DFT-r2SCAN predicts that intermetallic Sr$_{2}$AuIn$_{5}$ (Cmcm) has an atomic volume of 28.1 Å3/atom. r2SCAN+U gives MgMnV$_{5}$O$_{12}$ (magnesium manganese vanadium oxide) (P1) an elastic shear modulus of 41.1 GPa, an E of 107 GPa, a Poisson's ratio ν of 0.30, a crystallographic density D$_{x}$ of 3.73 g/cm³, a B of 82.6 GPa and an A^U of 1.0.